First-principles data

Crystal & Space group & System & Theory & Remark & Result \\
\hline
bare TiN(100) versus amorphous SiO2 with 4.1 OH per nm² & - & initial uptake of WCl5 after the inhibitor acetylacetone (enol) (100 Pa; a layer with a one-molecule gap in each cell wherever it stays), precursor at 10 Pa & transition-state theory on r2SCAN+rVV10 (no better than guessing on published processes) & this method missed its lab check on sticking probabilities; first steps on ideal surfaces, not a film's selectivity; one patch of a glass that a learned potential made; the slab has a lower form; this approach missed its lab check on selectivity; uptake on TiN(100) may be too high & log10 of the uptake rate ratio, TiN(100) versus SiO2, 250 °C 0.1; log10 of the uptake rate ratio, TiN(100) versus SiO2, 400 °C 0.7; log10 of the uptake rate ratio, TiN(100) versus SiO2, 550 °C 1.2 \\
C solute at the Σ9 (114)[1-10] STGB in bcc Mo & - & interstitial, 1.19 solute atoms per nm² & r²SCAN & - & minimum C–Mo separation 2.15 Å; Q_Bader of solute C -1.54 e; Δδn (normal expansion, relative to clean GB) 0.05 Å \\
zinc-blende BP & F-43m & interstitial H, charge -1, no free-carrier scattering, 1e20 defects/cm³ & HSE06 (partly with r2SCAN force constants) + T-matrix and Boltzmann transport & the same calculation in r2SCAN missed its lab check on dopants that give free carriers; from a small supercell, whose images affect the defect strongly & mean inverse phonon lifetime at 1.5 THz from defect-induced force-constant changes alone 0.0094 ns⁻¹; mean inverse phonon lifetime at 2 THz from defect-induced force-constant changes alone 0.031 ns⁻¹; mean inverse phonon lifetime at 3 THz from defect-induced force-constant changes alone 0.19 ns⁻¹; mean inverse phonon lifetime at 4 THz from defect-induced force-constant changes alone 0.93 ns⁻¹; mean inverse phonon lifetime at 6 THz from defect-induced force-constant changes alone 71 ns⁻¹; mean inverse phonon lifetime at 8 THz from defect-induced force-constant changes alone 93 ns⁻¹ \\
Al vacancy on Al/Cu-terminated D513 Cu2Al3(11-20) & - & ideal cut & r²SCAN & not checked against measurements; this ideal face wouldn't be stable in equilibrium & harmonic TST attempt frequency for the hop across [001] 180 THz; unstable-mode frequency at the saddle point, across [001] (magnitude) 3.1 THz \\
bare amorphous InGaZnO4 & - & reaction Hf(NMe2)3* → Hf(NMe2)2* + NMe2* (further dissociation; following Hf(NMe2)4 → Hf(NMe2)3* + NMe2*; the grafted Hf is bonded to two O of the surface), 1.16 nm² cell & rev-vdW-DF2//r2SCAN+rVV10 & not checked against measurements; one patch of a glass that a learned potential made; other bonds change too & Ea (relative to an intermediate) 1.01 eV; activation energy of the reverse reaction starting from an intermediate 1.17 eV \\
the reaction Rh(acac)3* → Rh(acac)2* + acac* on Rh(111) precovered with 5.1 H per nm² & - & 1.57 nm² cell, acac: acetylacetonate & harmonic transition-state theory on RPBE//rev-vdW-DF2 & DFT didn't follow the whole path; may be too fast, as any rise to the separated fragments isn't counted; the reactant is unbound in this method, so this means little & lg(k_fwd/s⁻¹) at 200 °C 3.5; lg(k_fwd/s⁻¹) at 300 °C 5.3; lg(k_fwd/s⁻¹) at 400 °C 6.5 \\
one titanium atom on an unsupported 1H-MoS2 monolayer with two neighbouring columns of sulfur removed & - & where it lands, in a periodic sheet of 77 atoms & HSE06+rVV10 on r2SCAN+rVV10 geometries & - & top filled electronic level, measured from the vacuum level on the side where the atom sits -5.87 eV; absolute LUMO level on the vacuum scale, atom side -4.61 eV \\
amorphous In-Ga-Zn oxide (In:Ga:Zn = 2:2:1) & - & Zn atom (bonded to 6 O at 2.02 to 2.31 Å), defect-free, quenched sample 6 & r2SCAN with semicore states & such values missed their lab check; a learned potential made the glass; the sign means little, as η is near 1 & ⁶⁷Zn NMR quadrupolar coupling parameter C_Q 16.7 MHz \\
wurtzite Al0.83Sc0.17N with 16.7% Gd on the cation sublattice & - & stress-free, one quasi-random Al32Sc8Gd8N48 cell & r2SCAN+rVV10 & - & effective number of nearest neighbors of N 3.5; mean bond length of nitrogen atoms 1.956 Å \\
SiO2/Si3N4 stack & - & O atom (bonded to 2 Si at 1.61 to 1.63 Å with an angle of 144°; 5.6 Å into the amorphous SiO2 from the interface) in a stack & PBEsol ΔSCF on HSE06 geometries & atoms' shifts narrowly missed their lab check; one small model of the interface & oxygen 1s binding energy minus its average over the interior of the amorphous SiO2 layer -0.03 eV; O 1s BE shift due to initial-state effects, relative to the average BE inside the a-SiO2 layer 0.03 eV; final-state contribution to the O 1s core-level shift relative to the mean line inside the amorphous SiO2 -0.06 eV \\
a free-standing (100) film of 6 cation layers cut from polar orthorhombic (Pca21) Hf0.5Zr0.5O2 & - & polar axis c, Hf and Zr in alternate planes, 1×2 cell, bare, doped with 2 Gd for Hf and 1 O vacancy per 51 Å² cell, dopants in the second cation layer at the face with the lower vacuum level before doping & r2SCAN+rVV10 & not checked against measurements; the doped film is only metastable & solution energy relative to bixbyite Gd2O3 and monoclinic HfO2 0.563 eV per Gd; ΔE_vac(doped) − ΔE_vac(undoped), both taken as the originally higher-E_vac face minus the originally lower one 0.39 eV \\
polar orthorhombic (space group No. 29) ZrO2 co-substituted with Gd (6.25% of cation sites) and Ge (3.12% of cation sites) plus compensating O-site vacancies (1.56% of O sites) & - & stress-free, one quasi-random Zr29Gd2GeO63 cell, uniform polarization reversal with the polar and spacer layers swapping roles & r2SCAN+rVV10 & not checked against measurements & ferroelectric switching barrier 30.0 meV per formula unit; energy of the polarization-reversed state with respect to the starting state, for a fixed dopant arrangement 23.2 meV per formula unit; Ps along c (ΔP/2) 44.8 μC cm⁻² \\
Y–Cs pair (neutral atoms, isolated) & - & lowest electronic state found, head-on collision, by centre-of-mass energy & scalar-relativistic r2SCAN & not checked against measurements & internuclear separation at closest approach for E = 1 eV 2.543 Å; internuclear separation at closest approach for E = 3 eV 2.290 Å; internuclear separation at closest approach for E = 10 eV 1.962 Å; internuclear separation at closest approach for E = 30 eV 1.638 Å; internuclear separation at closest approach for E = 100 eV 1.286 Å; internuclear separation at closest approach for E = 300 eV 0.979 Å \\
wurtzite GaN & P63mc & Ga on N's site, net spin 2 μB at charge +2 and 3 μB at charge +1 & DD-r2SCAN & the carrier changes its orbital on the way; from an extrapolated curve; such barriers missed their lab check, and real ones can be far lower & classical activation energy for hole capture at charge +1, from the CC diagram 0.21 eV \\
the reaction RuO4* → RuO3* + O* on Al-terminated RuAl(100) precovered with 22.3 Ru per nm² & - & 1.07 nm² cell & RPBE//rev-vdW-DF2 & the surface itself rearranges; the layer rearranges into a lower form than its reference; the layer is metastable & saddle-point energy with respect to the gaseous reactant -5.16 eV; transition-state destabilisation relative to the clean surface, both energies referenced to the gas (positive = less stable) 0.35 eV \\
bare W(110) & - & reaction [CH3S]* + Hf(NMe2)4 → NMe2* + [CH3S]Hf(NMe2)3 (Hf(NMe2)4 = tetrakis(dimethylamido)hafnium) at a full inhibitor layer of methanethiol (bound by MeSH → CH3S* + ½ H2; 8.1 per nm²), 1.48 nm² cell, gas at 10 Pa & transition-state theory on r2SCAN+rVV10 & not checked against measurements; from a constrained structure, not a true saddle; the final products' energy is unknown; with estimated vibrations & log10(net TOF / s⁻¹) at 150 °C, without competing reactions -62.3; log10(net TOF / s⁻¹) at 250 °C, without competing reactions -51.7; log10(net TOF / s⁻¹) at 350 °C, without competing reactions -44.5 \\